Simulation summary

tetragonal ZrSiSe (001) on an orthorhombic Y3TaO7 (010) substrate by r²SCAN+rVV10 (remark: this method failed a lab check: work of separation) → separation work 1.01 J/m²
Ni (001) on SrO (001) by r²SCAN+rVV10 (remark: this method failed a lab check: a work of adhesion's change between two substrates) → ideal work of separation (W_sep) 1.28 J/m², W_ad (capped at 2γ_metal) 1.28 J/m², wetting angle θ 124 degrees
CaGe on AlGaAs2(001) by DFT (r2SCAN) → interface energy per unit area -0.32 J/m²
P42/mnm MgSb2O6(100) on Fm-3m GeTe(100) by r²SCAN+rVV10 with HSE06 band edges → valence band discontinuity ΔE_v (positive if higher in MgSb2O6) -3.70 eV, conduction band discontinuity ΔE_c (positive if higher in MgSb2O6) -0.71 eV
body-centered tetragonal In (101) on a rhombohedral MoB2 (10-14) substrate by r²SCAN+rVV10 → separation work 1.85 J/m², shortest interfacial contact distance 2.38 Å, contact potential -0.75 eV
R-3m Bi4Se3(0001) on P63mc ZnS(0001)A [4H polytype] by r²SCAN+rVV10 with HSE06 band edges (remark: this method failed a lab check: a barrier's change between two metals on one substrate) → Φ_Bn 1.43 eV, Φ_Bp 2.01 eV
crystalline Re3Ni/amorphous HfSiO4 gate stack, interfacial oxygen 7 nm⁻² by DFT (r2SCAN) (remark: a learned potential made the glass) → work function of the separated electrode 5.755 eV, unrelaxed W_ad 0.988 J/m²
interface between ScIr2 and ZnTe (001) by r²SCAN with HSE06 band edges (remark: this method failed its lab check) → Φ_Bn 1.26 eV, Φ_Bp 0.70 eV
orthorhombic Sr2Ta2O7 (010)/cubic CaS (100) by r²SCAN+rVV10 with HSE06 band edges → valence band discontinuity ΔE_v (positive if higher in Sr2Ta2O7) -1.71 eV, conduction band discontinuity ΔE_c (positive if higher in Sr2Ta2O7) -0.75 eV
interfacial Pt_Sc in ScSi(010)/Si(001), 0.42 × 10¹⁴ atoms per square centimeter by DFT (r2SCAN) (remark: another sort of site lies lower; an idealized interface; this method failed its lab check) → impurity segregation energy (interface minus bulk ScSi) -0.78 eV
hexagonal WS2 (0001)/rhombohedral Ba2PCl (0001) by r²SCAN+rVV10 with HSE06 band edges → valence band discontinuity ΔE_v (positive if higher in WS2) -0.66 eV, conduction band discontinuity ΔE_c (positive if higher in WS2) -0.97 eV
tetragonal TiAl3 (112) on an orthorhombic InPO4 (011) substrate by r²SCAN+rVV10 (remark: this method failed a lab check: work of separation) → separation work 2.06 J/m²
monoclinic ScAl3N4 (010) [wurtzite (11-20)] on an orthorhombic Ag2SO4 (001) substrate by r²SCAN+rVV10 → separation work 1.60 J/m², shortest interfacial contact distance 1.92 Å, interfacial dipole energy -0.44 eV
cubic Co2MnSi (110) on a tetragonal AgYTe2 (100) substrate by r²SCAN+rVV10 (remark: this method failed a lab check: work of separation) → separation work 1.69 J/m²
tetragonal ZrH2 (101) on a tetragonal CuGaSe2 (101) substrate by r²SCAN+rVV10 (remark: this method failed a lab check: work of separation) → separation work 1.19 J/m²
interface between YC2 and AlGaN2 (000-1) by r²SCAN with HSE06 band edges (remark: this method failed its lab check) → Φ_Bn 2.09 eV, Φ_Bp 2.10 eV